crystal, space group, theory, result
LiTaN2, I41/amd, r²SCAN+rVV10, lowest optical phonon frequency 53 cm-1; ω_max(Γ) with LO–TO splitting 806 cm-1
ZrTi2S6, #11, r²SCAN+rVV10, lowest optical phonon frequency 38 cm-1; ω_max(Γ) with LO–TO splitting 386 cm-1
SrZnAsF, #129, r²SCAN+rVV10, lowest optical phonon frequency 77 cm-1; ω_max(Γ) with LO–TO splitting 379 cm-1; total hyperbolic bandwidth 190 cm-1
TaNbO2Cl4, #2, r²SCAN+rVV10, lowest optical phonon frequency 45 cm-1; ω_max(Γ) with LO–TO splitting 946 cm-1
Sr2Th2Cu4Si, #164, r²SCAN, lowest optical phonon frequency 32 cm-1; maximum phonon frequency ω_max at the Gamma point (no NAC) 253 cm-1; frequency ω for in-phase motion of strontium and its periodic copies 77 cm-1
BaSrBr4, #26, r²SCAN+rVV10, lowest optical phonon frequency 37 cm-1; highest phonon frequency 182 cm-1
Li3NbOCl5, #65, r²SCAN+rVV10, lowest optical phonon frequency -109 cm-1; ω_max(Γ) with LO–TO splitting 777 cm-1
Rb2BeSe2, #72, r²SCAN+rVV10, lowest optical phonon frequency 61 cm-1; ω_max(Γ) with LO–TO splitting 477 cm-1; total hyperbolic bandwidth 139 cm-1